Simulation summary

Within r²SCANh, Cu₂MgSiSe₂S₂ (#5) (remark: without LO-TO splitting) is found to have a highest Γ-point phonon frequency of 474 1/cm.
PbTaF₇ (#11) was studied in PBE0 (remark: without LO-TO splitting), where its highest Γ-point phonon frequency equals 662 1/cm.